TASK run on In2Ga2Al2P3Sb2As [P1] finished: calculated VBM–CBM gap = 1.0 eV
MS-PBEl run on MgZr6N [P-1], neutral Zr interstitial, 24-atom cell, from the pure elements (remark: doubtful: it includes the strain energy of another functional's geometry) finished: energy of formation = 2.3 eV
DFT-HSE06 run on Y3GaAl3N7 [Cm] finished: calculated VBM–CBM gap = 3.3 eV
DFT-PBEsol run on Ir3Si [I4/mcm], Zn substituting for Si, 1 in 8 finished: energy of substitution = 2.3 eV
DFT (LDA) run on Ge4Si5C3 [P3m1], Sb substituting for Ge (site 1 of 4), 1 in 12 finished: energy of substitution = 1.0 eV
vdW-DF-cx run on CdZnSSe [Pm], (010) surface, 6.0 Å film (remark: doubtful: it includes the strain energy of another functional's geometry) finished: surface energy σ = 0.5 J/m^2
r2SCAN+D3(BJ) run on Sc2O2ClBr [Pmm2], free-standing 2D crystal, 3 layers finished: electron band mass = 1.17 m_e
DFT-PBEsol run on Fe6Co5Ni [P-3m1], (10-10) facet, 6.9 Å film (remark: doubtful: the result may have an error that comes from the set-up or the analysis) finished: largest local spin magnetic moment μ_spin = 2.930 μ_B
DFT-HSE06 run on Nb2Pt2Ag5Pd3 [Cm] finished: atomic volume = 16 Å^3/atom
PET-OMat-S (machine-learned potential) run on LaGa2Ge2 [P-3m1] finished: C44 = 41.53 GPa, Poisson's ratio (Hill) = 0.265, longitudinal acoustic velocity (polycrystalline average) = 4.145 km s⁻¹, transverse elastic wave velocity in the polycrystal = 2.342 km s⁻¹, θD from the mean sound velocity = 271.4 K
r2SCAN+rVV10 run on Ga2PSb [P3m1], (11-20) surface, 4.1 Å film finished: surface energy σ = 0.5 J/m^2
HSEsol run on Hf6CoPd2 [Amm2] finished: D(E) averaged from about 0.2 eV below to about 0.2 eV above EF = 0.797 states/eV per atom
DFT-r2SCAN run on AlB2 [P6/mmm], Ti substituting for Al, 1 in 24 finished: unit-cell parameter a = 2.989 Å, length of lattice vector c = 3.280 Å, average distance from the dopant site to its 12 nearest neighbors = 2.409 Å, lattice volume change on a per-atom basis = 0.069 %
DFT-r2SCAN run on Cu5In [P-62m], (10-10) facet, 4.0 Å film finished: surface energy σ = 1.6 J/m^2
DFT-r2SCAN run on Hf2CSe [R3m], (11-20) surface, 8.4 Å film finished: average distance from each atom to its closest neighbor = 2.312 Å, film thickness measured between the outermost atomic centers = 7.751 Å, minimum atomic pair distance r_min = 2.129 Å
DFT-r2SCAN run on ZnSiO3 [R3m], (11-20) facet, 7.8 Å film finished: average distance from each atom to its closest neighbor = 1.740 Å, film thickness measured between the outermost atomic centers = 7.534 Å, minimum atomic pair distance r_min = 1.595 Å
DFT-r2SCAN run on SnSiTe3 [P-31m] finished: D(E) averaged from about 0.2 eV below to about 0.2 eV above EF = 0.379 states/eV per atom
r2SCAN+D3(BJ) run on AlCl3 [R-3] (remark: doubtful) finished: directionally averaged hole effective mass (harmonic mean) = 3.140 m_e
DFT-HSE06 run on ZnTe [P4_2/mnm], (100) facet, 14.8 Å film finished: calculated direct band gap = 2.491 eV [measured: bulk ZnTe (zincblende, F-43m): band gap = 2.28 eV (300 K)]
r2SCAN+D3(BJ) run on TiSn3S8 [P3m1], As substituting for S (site 6 of 8), 1 in 24 (remark: doubtful: the moment doesn't fit the electron count, so bands are partly filled on this k-mesh) finished: total spin magnetic moment of the cell = 0.750 μ_B, largest local spin magnetic moment μ_spin = 0.234 μ_B
DFT-PBEsol run on Ga6N2P3As [P3m1], neutral missing As atom, 48-atom cell, from the pure elements (remark: doubtful) finished: energy of formation = 2.0 eV
EV93 run on Sc3Te4 [C2/m], (001) surface, 6.3 Å film finished: work function Φ = 4.4 eV
MACE-MPA-0 (machine-learned potential) run on Sr6MgAg [I4/mmm] finished: formation energy = -0.1 eV per atom
vdW-DF-cx run on HSbS2 [P-1], neutral Sb interstitial, 32-atom cell, from the pure elements (remark: doubtful: it includes the strain energy of another functional's geometry) finished: energy of formation = 1.5 eV